PBEsol on HSE06 geometries gives a Re_Ti center in tetragonal strontium titanate (#140) (charge +2, spin 1/2, about C1 symmetry, nucleus: Ti with 6 O at 1.89 to 2.01 Å, 3.95 Å from the atom with the most spin) (remark: not checked against measurements; some of the distortion may be the host's own) a quadrupole coupling eQVzz/h of ⁴⁷Ti of 9.40 MHz.
PBEsol on HSE06 geometries predicts that Rh on Ti's site in rutile TiO2 (P42/mnm) (charge 0, spin 1/2, about C2h symmetry, nucleus: Ti with 6 O at 1.92 to 1.99 Å, 3.58 Å from the atom with the most spin, mean of 4 alike) (remark: not checked against measurements) has a quadrupole coupling eQVzz/h of ⁴⁷Ti of -15.2 MHz.
PBEsol on HSE06 geometries predicts that Ti_Ga-F_O in β-gallium oxide (charge +1, spin 1/2, on the O site with 3 Ga at a mean 1.91 Å and the Ga site with 6 O at a mean 2.00 Å, about C1 symmetry, nucleus: Ti with 5 O at 1.95 to 2.14 Å and 1 F at 2.14 Å, part of the defect and with the most spin) (remark: not checked against measurements) has a quadrupole coupling eQVzz/h of ⁴⁷Ti of -26.5 MHz.